SnF4 (C2/c, no. 15), 1 GPa / HSE06+D3 / longest distance from Sn to its first shell of neighbours: 2.109 Å / change in volume: -2.740 %